Computed values

crystal; symmetry; system; functional; result
Sb3O(PO4)3; P21/m; -; r²SCAN; "nearest neighbours (P–O) 1.51 Å; nearest neighbours (Sb–O) 1.92 Å"
monoclinic europium aluminum bromide (EuAl2Br8); P2/c, monoclinic; -; r2SCAN+rVV10; "nearest neighbours (Al–Br) 2.31 Å; nearest neighbours (Eu–Br) 3.13 Å"
Y6PtP2S3; C2/m; -; r²SCAN; "absorption of a small sphere in water (400 to 700 nm) 19 μm²/μm³; absorption of a small sphere in water (700 to 1350 nm) 14 μm²/μm³"
hexagonal Mg3Ru2IrSn3 intermetallic; P-62m, hexagonal; 119Sn Mössbauer spectrum; r²SCAN; "isomer shift against CaSnO3 or SnO2 (Sn) 1.62 mm/s; quadrupole splitting (Sn) -0.91 mm/s; field gradient Vzz (Sn) 11.0 ×10²¹ V/m²; field gradient's asymmetry (Sn) 0.13"
YCo4Ge; Cmmm; -; r²SCAN; states at the Fermi level 0.56 per eV per atom
C3H6N4O3; C2/c; -; r2SCAN+rVV10; "electron mass (along b) 4.0 m_e; electron mass (at 11° from the normal to the bc plane) 5.4 m_e; electron mass (at 11° from c) 15 m_e"
Ca2Mg3Ir2Ga; Cm; -; r²SCAN; "mean Bader charge (Ca) 1.34 e; mean Bader charge (Mg) 1.25 e; mean Bader charge (Ir) -3.12 e; mean Bader charge (Ga) -0.20 e"
monoclinic yttrium manganese palladium oxide (Y2MnPdO6); P2_1/c, monoclinic; -; HSE; "sizes of the largest moments within atomic spheres (Mn) 2.85 μB; sizes of the largest moments within atomic spheres (Pd) 1.22 μB"